Computed values

| Compound | Space group | Method | Remark | Result | experiment |
|---|---|---|---|---|---|
| monoclinic RbAcSiSe₄ | P2₁/m | r²SCAN+rVV10 | - | m_h* along the heaviest direction 39.28 m_0; vertical energy spacing from the valence band edge to the next band below 0.31 eV; smallest vertical gap to the next band up among states near the conduction band edge 0.28 eV; closest approach in energy of the top valence band to the next lower band around the VBM 0.18 eV | - |
| trigonal SrMg₂P₂ | P3̄m1 | r2SCAN | - | m_h* along the heaviest direction 0.78 m_0; vertical energy spacing from the valence band edge to the next band below 0.00 eV; smallest vertical gap to the next band up among states near the conduction band edge 1.52 eV; closest approach in energy of the top valence band to the next lower band around the VBM 0.00 eV; splitting between the spin-up and spin-down conduction band minima 0.00 eV; energy separation between the VBM and the opposite-spin valence band edge 0.00 eV | - |
| BeSiN2 | P-4m2 | r2SCAN | - | m_h* along the heaviest direction 1.30 m_0; vertical energy spacing from the valence band edge to the next band below 0.00 eV; smallest vertical gap to the next band up among states near the conduction band edge 0.00 eV; closest approach in energy of the top valence band to the next lower band around the VBM 0.00 eV | - |
| β-hafnium nitride bromide | - | r2SCAN | - | m_h* along the heaviest direction 1.85 m_0; vertical energy spacing from the valence band edge to the next band below 0.83 eV; smallest vertical gap to the next band up among states near the conduction band edge 1.24 eV; closest approach in energy of the top valence band to the next lower band around the VBM 0.70 eV; limited DOS mass of electrons calculated with r2SCAN 1.19 m_0 | - |
| orthorhombic ZnSb₂O₄ (zinc antimonite) | I222 | r²SCAN+rVV10 | - | m_h* along the heaviest direction 6.62 m_0; vertical energy spacing from the valence band edge to the next band below 0.15 eV; smallest vertical gap to the next band up among states near the conduction band edge 0.28 eV; closest approach in energy of the top valence band to the next lower band around the VBM 0.01 eV | - |
| rhombohedral MgZrN₂ | R3̄m | r2SCAN | - | m_h* along the heaviest direction 1.13 m_0; DOS effective mass m_d* for holes 2.92 m_0; vertical energy spacing from the valence band edge to the next band below 0.00 eV; closest approach in energy of the top valence band to the next lower band around the VBM 0.00 eV | - |
| rhombohedral PtO₂ (platinic oxide) | R3̄m | r²SCAN+rVV10 | - | m_h* along the heaviest direction 4.349 m_0; vertical energy spacing from the valence band edge to the next band below 1.66 eV; average in-plane hole effective mass 4.35 m_0 | - |
| orthorhombic Cs₄ZnSbCl₃ | Pmn2₁ | a calculation of effective masses (r²SCAN on HSE06's structure, without spin-orbit coupling) | or more | m_h* along the heaviest direction 50 m_0 | - |
| Ruddlesden–Popper Li₂SrTa₂O₇ | I4/mmm | a calculation of effective masses (r²SCAN on HSE06's structure, without spin-orbit coupling) | - | m_h* along the heaviest direction 4.45 m_0; vertical energy spacing from the valence band edge to the next band below 0.12 eV; smallest vertical gap to the next band up among states near the conduction band edge 0.10 eV; closest approach in energy of the top valence band to the next lower band around the VBM 0.00 eV | - |
| Rb2TlSbI6 | I4/m | r²SCAN+rVV10 | - | m_h* along the heaviest direction 0.23 m_0; vertical energy spacing from the valence band edge to the next band below 1.51 eV; smallest vertical gap to the next band up among states near the conduction band edge 0.29 eV; closest approach in energy of the top valence band to the next lower band around the VBM 1.39 eV; averaged effective mass of the heavier carrier type (electron or hole) 0.19 m_0 | - |
| monoclinic ZrMo₂O₈ (zirconium(IV) molybdate) | C2/m | r²SCAN+rVV10 | - | m_h* along the heaviest direction 4.55 m_0; vertical energy spacing from the valence band edge to the next band below 0.35 eV; smallest vertical gap to the next band up among states near the conduction band edge 0.21 eV; closest approach in energy of the top valence band to the next lower band around the VBM 0.17 eV | - |
| Mn3As2 | P21/m | r²SCAN+rVV10 | - | m_h* along the heaviest direction 3.43 m_0; vertical energy spacing from the valence band edge to the next band below 0.56 eV; smallest vertical gap to the next band up among states near the conduction band edge 0.04 eV; closest approach in energy of the top valence band to the next lower band around the VBM 0.27 eV | - |
| rhombohedral Ba₂HfPoO₆ | R3̄ | r2SCAN | - | m_h* along the heaviest direction 0.55 m_0; vertical energy spacing from the valence band edge to the next band below 1.83 eV; smallest vertical gap to the next band up among states near the conduction band edge 0.17 eV; closest approach in energy of the top valence band to the next lower band around the VBM 1.54 eV; splitting between the spin-up and spin-down conduction band minima 0.00 eV; energy separation between the VBM and the opposite-spin valence band edge 0.00 eV | - |
| MgCd2MnTe4 | I-42m | r²SCAN+rVV10 | - | m_h* along the heaviest direction 2.31 m_0; vertical energy spacing from the valence band edge to the next band below 0.00 eV; smallest vertical gap to the next band up among states near the conduction band edge 0.21 eV; closest approach in energy of the top valence band to the next lower band around the VBM 0.00 eV | - |
| orthorhombic YSI | Pmmn | r²SCAN+rVV10 | - | m_h* along the heaviest direction 1.30 m_0; vertical energy spacing from the valence band edge to the next band below 0.20 eV; smallest vertical gap to the next band up among states near the conduction band edge 0.08 eV; closest approach in energy of the top valence band to the next lower band around the VBM 0.00 eV; splitting between the spin-up and spin-down conduction band minima 0.00 eV; energy separation between the VBM and the opposite-spin valence band edge 0.00 eV | - |
| orthorhombic GeTe (germanium(II) telluride) | Pnma | r²SCAN+rVV10 | - | m_h* along the heaviest direction 1.05 m_0; vertical energy spacing from the valence band edge to the next band below 0.45 eV; smallest vertical gap to the next band up among states near the conduction band edge 1.21 eV; closest approach in energy of the top valence band to the next lower band around the VBM 0.24 eV; splitting between the spin-up and spin-down conduction band minima 0.00 eV; energy separation between the VBM and the opposite-spin valence band edge 0.00 eV | GeTe (R3m): hole mass = 0.3 m_e (2e+20 carriers per cm³, density-of-states) |
| α-caesium lead triiodide | Pm3̄m | r²SCAN+rVV10 | - | m_h* along the heaviest direction 0.15 m_0; vertical energy spacing from the valence band edge to the next band below 1.09 eV; smallest vertical gap to the next band up among states near the conduction band edge 0.00 eV; closest approach in energy of the top valence band to the next lower band around the VBM 0.99 eV; splitting between the spin-up and spin-down conduction band minima 0.00 eV; energy separation between the VBM and the opposite-spin valence band edge 0.00 eV | - |
| orthorhombic ZrIBr | Pnma | r2SCAN | - | m_h* along the heaviest direction 1.22 m_0; vertical energy spacing from the valence band edge to the next band below 0.40 eV; smallest vertical gap to the next band up among states near the conduction band edge 0.00 eV; closest approach in energy of the top valence band to the next lower band around the VBM 0.13 eV; direction-averaged effective mass of electrons or holes, whichever is heavier (r2SCAN) 1.06 m_0; r2SCAN contrast between electron and hole directions 14.6 | - |
| trigonal SrGeTeO₆ | P312 | r2SCAN | - | m_h* along the heaviest direction 9.154 m_0; vertical energy spacing from the valence band edge to the next band below 0.28 eV | - |
| cubic LiLuNiSn | F4̄3m | r²SCAN+rVV10 | - | m_h* along the heaviest direction 0.30 m_0; vertical energy spacing from the valence band edge to the next band below 0.90 eV; smallest vertical gap to the next band up among states near the conduction band edge 1.22 eV; closest approach in energy of the top valence band to the next lower band around the VBM 0.38 eV; n-type Fermi surface complexity factor N_v*K* 13.9 | - |
| tetragonal Cs₂BaSnTe₄ | I4̄2m | r²SCAN+rVV10 | - | m_h* along the heaviest direction 1.75 m_0; vertical energy spacing from the valence band edge to the next band below 0.00 eV; smallest vertical gap to the next band up among states near the conduction band edge 1.52 eV; closest approach in energy of the top valence band to the next lower band around the VBM 0.00 eV; splitting between the spin-up and spin-down conduction band minima 0.00 eV; energy separation between the VBM and the opposite-spin valence band edge 0.00 eV | - |
| monoclinic In₂ZrS₄Cl₂ | C2/m | r²SCAN+rVV10 | - | m_h* along the heaviest direction 15.67 m_0; vertical energy spacing from the valence band edge to the next band below 0.28 eV; smallest vertical gap to the next band up among states near the conduction band edge 0.47 eV; closest approach in energy of the top valence band to the next lower band around the VBM 0.19 eV; electron mass m_n* along the lightest direction parallel to the layers 0.82 m_0; ratio of maximum to minimum in-plane electron effective mass 3.6 | - |
| orthorhombic LiBiO₂ | Ibam | r2SCAN | - | m_h* along the heaviest direction 10.21 m_0; vertical energy spacing from the valence band edge to the next band below 0.08 eV; smallest vertical gap to the next band up among states near the conduction band edge 0.00 eV; closest approach in energy of the top valence band to the next lower band around the VBM 0.00 eV; splitting between the spin-up and spin-down conduction band minima 0.00 eV; energy separation between the VBM and the opposite-spin valence band edge 0.00 eV | - |
| tetragonal BaMgSnSe₄ | I4̄ | r²SCAN+rVV10 | - | m_h* along the heaviest direction 1.85 m_0; vertical energy spacing from the valence band edge to the next band below 0.41 eV; smallest vertical gap to the next band up among states near the conduction band edge 1.80 eV; closest approach in energy of the top valence band to the next lower band around the VBM 0.32 eV; averaged effective mass of the heavier carrier type (electron or hole) 1.06 m_0; ratio of the larger to the smaller of the average electron and hole effective masses 1.84 | - |
| cubic double perovskite strontium aluminum niobate | - | r²SCAN+rVV10 | - | m_h* along the heaviest direction 1.76 m_0; vertical energy spacing from the valence band edge to the next band below 0.00 eV; smallest vertical gap to the next band up among states near the conduction band edge 0.00 eV; closest approach in energy of the top valence band to the next lower band around the VBM 0.00 eV; splitting between the spin-up and spin-down conduction band minima 0.00 eV; energy separation between the VBM and the opposite-spin valence band edge 0.00 eV | - |
| monoclinic ordered Cd₀.₅Zn₀.₅GeO₃ | C2/c | r2SCAN | - | m_h* along the heaviest direction 7.59 m_0; vertical energy spacing from the valence band edge to the next band below 0.15 eV; smallest vertical gap to the next band up among states near the conduction band edge 3.15 eV; closest approach in energy of the top valence band to the next lower band around the VBM 0.00 eV; splitting between the spin-up and spin-down conduction band minima 0.00 eV; energy separation between the VBM and the opposite-spin valence band edge 0.00 eV | - |
| tetragonal TlInS₂ (thallium indium sulfide) | I4̄2d | r2SCAN | - | m_h* along the heaviest direction 1.00 m_0; vertical energy spacing from the valence band edge to the next band below 0.76 eV; smallest vertical gap to the next band up among states near the conduction band edge 0.28 eV; closest approach in energy of the top valence band to the next lower band around the VBM 0.34 eV | - |
| tetragonal RbAgTe | P4/nmm | r²SCAN+rVV10 | or more | m_h* along the heaviest direction 50 m_0 | - |
| Li2CdSnS4 | Pmn21 | r²SCAN+rVV10 | - | m_h* along the heaviest direction 2.15 m_0; vertical energy spacing from the valence band edge to the next band below 0.04 eV; smallest vertical gap to the next band up among states near the conduction band edge 0.52 eV; closest approach in energy of the top valence band to the next lower band around the VBM 0.00 eV | - |
| orthorhombic Sr₂OBr₂ | Ibam | r²SCAN+rVV10 | - | m_h* along the heaviest direction 49.75 m_0; vertical energy spacing from the valence band edge to the next band below 0.23 eV; smallest vertical gap to the next band up among states near the conduction band edge 1.32 eV; closest approach in energy of the top valence band to the next lower band around the VBM 0.07 eV; splitting between the spin-up and spin-down conduction band minima 0.00 eV; energy separation between the VBM and the opposite-spin valence band edge 0.00 eV | - |
| hexagonal InTe (indium(II) telluride) | P6₃/mmc | r2SCAN | - | m_h* along the heaviest direction 1.07 m_0; vertical energy spacing from the valence band edge to the next band below 1.00 eV; smallest vertical gap to the next band up among states near the conduction band edge 0.58 eV; closest approach in energy of the top valence band to the next lower band around the VBM 0.87 eV; r2SCAN-calculated average conduction-band effective mass parallel to the layers 0.31 m_0 | InTe (tetragonal, I4/mcm): hole mass = 0.26 m_e |
| orthorhombic Tl₂MoO₄ (thallous molybdate) | Fddd | r2SCAN | - | m_h* along the heaviest direction 7.63 m_0; vertical energy spacing from the valence band edge to the next band below 0.32 eV; smallest vertical gap to the next band up among states near the conduction band edge 0.15 eV; closest approach in energy of the top valence band to the next lower band around the VBM 0.00 eV | - |